First-principles data

Nd3TaO7 (Cmcm) by r2SCAN -> elastic constant (C44) 105 GPa, elastic constant (C55) 84.1 GPa, elastic constant (C66) 79.6 GPa
Cu3Se4 (C2/m) by r2SCAN -> elastic constant (C44) 7.3 GPa, elastic constant (C55) 9.3 GPa, elastic constant (C66) 32.5 GPa, elastic constant (C15) 5.4 GPa, elastic constant (C25) 3.4 GPa, elastic constant (C35) 2.4 GPa
HfRh6SiP3 (P-6) by r2SCAN -> elastic constant (C11) 343 GPa, elastic constant (C12) 142 GPa, elastic constant (C13) 158 GPa, elastic constant (C33) 236 GPa, elastic constant (C44) 0.8 GPa
ScAg2Sn (P4/mmm) by r2SCAN -> elastic constant (C11) 130 GPa, elastic constant (C12) 77.0 GPa, elastic constant (C13) 64.2 GPa, elastic constant (C33) 115 GPa, elastic constant (C44) 35.9 GPa, elastic constant (C66) 53.2 GPa
Hg2(H4TeO6)(H6TeO6)·2H2O (P-1) by r2SCAN+rVV10 -> elastic constant (C24) 1.0 GPa, elastic constant (C25) -1.7 GPa, elastic constant (C26) -6.5 GPa, elastic constant (C34) -0.1 GPa, elastic constant (C35) 5.7 GPa, elastic constant (C36) -8.8 GPa
L12 MnZn3 (Pm-3m) by r2SCAN -> elastic constant (C11) 152 GPa, elastic constant (C12) 67.6 GPa, elastic constant (C44) 75.4 GPa
Sn2(SO4)3 (P-1) by r2SCAN -> elastic constant (C11) 88.0 GPa, elastic constant (C12) 21.5 GPa, elastic constant (C13) 8.6 GPa, elastic constant (C22) 49.1 GPa, elastic constant (C23) 13.9 GPa, elastic constant (C33) 75.9 GPa
BaCu4S4 (I4/m) by r2SCAN -> elastic constant (C11) 114 GPa, elastic constant (C12) 60.5 GPa, elastic constant (C13) 53.0 GPa, elastic constant (C33) 138 GPa, elastic constant (C44) 28.9 GPa, elastic constant (C66) 21.1 GPa
HfZrFeCo (F-43m) by r2SCAN -> elastic constant (C11) 269 GPa, elastic constant (C12) 83.1 GPa, elastic constant (C44) 63.0 GPa
tribarium tungstate (Ba3WO6) (C2/m) by r2SCAN -> elastic constant (C46) -13.3 GPa
CoCrV4O12 (P1) by r2SCAN+U -> elastic constant (C24) 5.5 GPa, elastic constant (C25) -6.3 GPa, elastic constant (C26) 13.5 GPa, elastic constant (C34) 1.7 GPa, elastic constant (C35) 11.5 GPa, elastic constant (C36) -6.2 GPa
Sr5Ca3Mn5Ti3O24 (P1) by r2SCAN+U -> elastic constant (C44) 115 GPa, elastic constant (C55) 117 GPa, elastic constant (C66) 115 GPa, elastic constant (C14) -0.3 GPa, elastic constant (C15) -1.7 GPa, elastic constant (C16) 0.4 GPa
VNiPt2 (Pmmn) by r2SCAN -> elastic constant (C44) 89.9 GPa, elastic constant (C55) 70.9 GPa, elastic constant (C66) 72.5 GPa
Ti3PdZn2 (Pmmm) by r2SCAN -> elastic constant (C44) 93.4 GPa, elastic constant (C55) 33.4 GPa, elastic constant (C66) 96.4 GPa
TiRu3Al2 (P4/mmm) by r2SCAN -> elastic constant (C11) 384 GPa, elastic constant (C12) 141 GPa, elastic constant (C13) 146 GPa, elastic constant (C33) 380 GPa, elastic constant (C44) 99.9 GPa, elastic constant (C66) 126 GPa
Pd9InAl2 (P4/mmm) by r2SCAN -> elastic constant (C11) 201 GPa, elastic constant (C12) 160 GPa, elastic constant (C13) 160 GPa, elastic constant (C33) 201 GPa, elastic constant (C44) 80.2 GPa, elastic constant (C66) 80.9 GPa
barium tetraborate (BaB4O7) (Pmn2_1) by r2SCAN -> elastic constant (C11) 313 GPa, elastic constant (C12) 104 GPa, elastic constant (C13) 83.8 GPa, elastic constant (C22) 347 GPa, elastic constant (C23) 72.9 GPa, elastic constant (C33) 342 GPa
NpRu2Si2 (I4/mmm) by r2SCAN -> elastic constant (C11) 270 GPa, elastic constant (C12) 133 GPa, elastic constant (C13) 83.3 GPa, elastic constant (C33) 233 GPa, elastic constant (C44) 76.7 GPa, elastic constant (C66) 128 GPa
MgNiP2O7 (P2_1/c) by r2SCAN+U -> elastic constant (C44) 65.9 GPa, elastic constant (C55) 66.1 GPa, elastic constant (C66) 77.2 GPa, elastic constant (C15) -16.7 GPa, elastic constant (C25) -21.3 GPa, elastic constant (C35) 3.3 GPa
Ca3P4O13 (C2/c) by r2SCAN -> elastic constant (C44) 31.8 GPa, elastic constant (C55) 39.8 GPa, elastic constant (C66) 44.8 GPa, elastic constant (C15) 3.4 GPa, elastic constant (C25) -8.2 GPa, elastic constant (C35) -1.1 GPa
HfVPt6 (P4/mmm) by r2SCAN -> elastic constant (C11) 352 GPa, elastic constant (C12) 199 GPa, elastic constant (C13) 195 GPa, elastic constant (C33) 356 GPa, elastic constant (C44) 135 GPa, elastic constant (C66) 141 GPa
SrSnV2O8 (P-3m1) by r2SCAN -> elastic constant (C11) 148 GPa, elastic constant (C12) 75.6 GPa, elastic constant (C13) 44.0 GPa, elastic constant (C33) 109 GPa, elastic constant (C44) 21.7 GPa, elastic constant (C14) 12.5 GPa
Ba3GeI2 (Fddd) by r2SCAN+rVV10 -> elastic constant (C44) 8.3 GPa, elastic constant (C55) 21.7 GPa, elastic constant (C66) 8.9 GPa
Hf2TiSe4 (C2/m) by r2SCAN -> elastic constant (C46) 12.4 GPa